Calculated properties

- monoclinic Na2Be2O3(001) surface (P21/c), 9.8 Å film: MACE-MPA-0+D3(BJ) (machine-learned potential) surface energy 1.07 J m⁻²
- monoclinic ScIn4AlN6 (Pm): DFT (r2SCAN) (remark: doubtful) hole effective mass mh* harmonically averaged over directions 0.478 m₀